We ran DFT (r2SCAN) on AgCuHgSiS4 [I-4] (remark: doubtful) and found that its hole mass (harmonic mean over directions) is 0.440 m_e.

We ran DFT (LDA) on the (100) surface of RbMgBi [P4/nmm] (12.4 Å film) (remark: doubtful: it includes the strain energy of another functional's geometry) and found that its surface energy is 0.46 J/m².

We ran DFT (r2SCAN) on the (11-20) surface of SrTa2O6 [P-31m] (10.6 Å film) and found that its surface energy is 1.01 J/m².

We ran hybrid DFT (HSE06) on an In-on-Ga substitution (In_Ga) in GaAgGeSe4 [I-4, no. 82] (1-in-5 replacement) and found that its lattice constant a is 5.862 Å, its lattice constant c is 10.60 Å, its mean distance from the doped site to its 4 nearest neighbours is 2.600 Å and its change in volume per atom is 0.914 %.